Calculated properties

PBEsol+DMFT predicts that B6 Co12 La1 in No. 166 has a highest long-lived on-site d-electron moment in the paramagnetic (PM) phase of 0.381 Bohr magnetons and a maximum short-time (τ = 0) d-shell moment of 1.488 Bohr magnetons.
PBEsol+DMFT predicts that ZrMnZn2Cu2 in Imm2 has a highest long-lived on-site d-electron moment in the paramagnetic (PM) phase of 3.121 Bohr magnetons and a maximum short-time (τ = 0) d-shell moment of 3.350 Bohr magnetons.